At the r2SCAN+rVV10 level, Ga₅As₅H₅IBr₄ (space group Pmn2₁) shows a calculated Kane energy at the minimum direct band gap of 5.70 eV.

At the hybrid DFT (HSE06) level, MgBe₂O₃ (space group Cmc2₁) shows a calculated minimum direct band gap of 7.25 eV, a calculated density of 3.07 g/cc and a ΔE vs. competing phases of 49 meV atom⁻¹.

At the DFT (r2SCAN) level, spinel MgRh₂O₄ (space group Fd-3m) (temperature: 300) shows a LTC in the direction of easiest heat flow at room temperature from the phonon Boltzmann equation at the r2SCAN level of 56.03 W/m-K, an isotropic average of the lattice thermal conductivity tensor at room temperature without isotopic disorder (phonon Boltzmann equation, r2SCAN meta-GGA) of 56.33 W/m-K, a r2SCAN BTE 4ph share of heat-carrying phonon scattering at room temperature of 2.6 %, a mean free path above which phonons carry half of the heat at room temperature (Boltzmann transport, r²SCAN) of 205.5 nm, a κph,a (300 K, r2SCAN BTE) of 56.03 W/m-K and a r2SCAN lattice thermal conductivity κL in the b direction at room temperature from the phonon Boltzmann equation of 56.03 W/m-K.

At the DFT (r2SCAN) level, Nd₃GeS₂ (space group Immm) (remark: 4f moments left out) shows a total magnetic moment per atom of 0.00 μB per atom.

According to DFT (r2SCAN), Nb₁₉Ge₅ (space group P-3) has a total magnetic moment per atom of 0.00 μB per atom.

According to Boltzmann equation in the hybrid HSE06, CsGaBr₄ (space group Pna2₁) (temperature: 300) has a phonon ⟨Γ/ω⟩ at room temperature (HSE06, BTE) of 45.02 %.

At the DFT (r2SCAN) level, Sb₂P₃N₇ (space group C2/c) shows a cell volume per atom of 11.8 Å^3/atom.

At the DFT (r2SCAN) level, Nb₃Sb (space group Pm-3n) shows an average interband ε2 from 800 to 2500 nm of 49.9, a ⟨σ_abs⟩/V over the 700–1350 nm band for a small sphere in H₂O of 3.6 μm² per μm³ and a ⟨σ_abs⟩/V over the 400–700 nm band for a small sphere in H₂O of 9.9 μm² per μm³.

At the DFT (r2SCAN) level, LaRh₃O₆ (space group Cmcm) shows a LTC in the direction of easiest heat flow at room temperature from the phonon Boltzmann equation at the r2SCAN level of 35.13 W/m-K.

At the hybrid DFT (HSE06) level, Si₅C₆ (space group R-3c) shows a calculated minimum direct band gap of 3.71 eV, a calculated density of 3.14 g/cc and a ΔE vs. competing phases of 427 meV atom⁻¹.

According to hybrid DFT (HSE06), NaLaSn₂(P₂S₆)₂ (space group P1) has a calculated minimum direct band gap of 3.01 eV and a calculated energy gap including spin-orbit interaction of 2.88 eV.

According to DFT (r2SCAN), Mg₂AlB₄O (space group R-3m) has a cell volume per atom of 9.0 Å^3/atom.

At the hybrid DFT (HSE06) level, Be₂AlPN₄ (space group Pc) shows a cell volume per atom of 8.4 Å^3/atom.

At the hybrid DFT (HSE06) level, InSbTe (space group Pnma) shows a calculated E_gap of 0.77 eV.

According to DFT (r2SCAN), HfP₂O₇ (space group P2₁/c) has a shear modulus of elasticity of 32 GPa and an E of 83 GPa.

At the perturbation theory (r2SCAN) level, ordered Cd₀.₇₅Zn₀.₂₅Se (space group P-43m) shows an ε∞ used in AMSET of 6.5.